1. pristine copper (111) substrate, surface Cu atom (bonded to 9 Cu, and to Al of the adsorbate; level with the adsorbate-free surface's top heavy atom; one of 2 alike) beside intact adsorbed AlMe2F, surface concentration Γ = 1.14 nm⁻²: r²SCAN+rVV10 shortest Cu-Cu bond distance 2.50 Å, longest Cu–Cu bond 2.55 Å, distance from surface Cu to the bonded Al atom of the adsorbate 2.68 Å